Calculated properties

| crystal | case | theory | remark | length of the Cl–In bond [angstrom] | bond length between adsorbate Cl and surface Cu [angstrom] | Δz above the uppermost heavy atom of the adsorbate-free surface [angstrom] |
|---|---|---|---|---|---|---|
| uncovered (111) face of copper | Cl atom (bonded to In, and to Cu of the surface; one of 3 alike) of intact adsorbed InCl3, coverage 1.14 per nm² | r²SCAN+rVV10 | at best metastable, as a reacted form is lower | 2.50 | 2.53 | 2.7 |